Computed values

| crystal | space group | case | theory | remark | result |
|---|---|---|---|---|---|
| FeLaO6Ru2 | #146 | - | PBEsol | doubtful | atomic volume 11.3 Å^3/atom |
| aluminum tetraoxycarbide | #36 | [010]–[100] shear strain: +6.75% | WC | - | CBM effective mass 0.38 m_0 |